When substitutional Ge on the As site in tetragonal AsCuPd<sub>5</sub> (P4/mmm, No. 123) (1/4 substitution) is calculated with BEEF-vdW, the density of states within about 0.4 eV of the Fermi level is 0.610 states/eV per atom. When the neutral N interstitial in tetragonal MnNb<sub>8</sub> (I4/mmm, No. 139) (27-atom host supercell) is calculated with vdW-DF3-opt2 (remark: doubtful), the density of states within about 0.4 eV of the Fermi level is 0.951 states/eV per atom. We ran SOGGA11 on substitutional Pt on the Mn site in tetragonal AgCu<sub>2</sub>MnSe<sub>4</sub> (I-42m, No. 121) (1/4 substitution) and found that its density of states within about 0.4 eV of the Fermi level is 0.663 states/eV per atom, its spin polarisation near the Fermi level is 22.20 %, its net spin moment of the cell is 8.089 μB and its largest spin moment on one atom is 3.474 μB. We ran PBEsol on substitutional As on the S site (next to 2 Cu and 2 Fe) in orthorhombic CuFe<sub>2</sub>S<sub>3</sub> (Pnma, No. 62) (1/12 substitution) (remark: doubtful: the run may have ended in a false, metastable or unconverged electronic or spin state) and found that its density of states within about 0.4 eV of the Fermi level is 0.698 states/eV per atom. When Si substituting for Sb in SnSb3 (R-3m) (1 in 24) is calculated with BEEF-vdW, the density of states within about 0.4 eV of the Fermi level is 0.359 states/eV per atom. We ran optB88-vdW on Ta2Mo3CrC6 (P3m1) and found that its density of states within about 0.4 eV of the Fermi level is 0.449 states/eV per atom. We ran optB88-vdW on tetragonal Pt<sub>8</sub>Ti (I4/mmm, No. 139) and found that its density of states within about 0.4 eV of the Fermi level is 0.842 states/eV per atom. When hexagonal AuInNb (P6<sub>3</sub>/mmc, No. 194) is calculated with HSE06, the density of states within about 0.4 eV of the Fermi level is 0.617 states/eV per atom.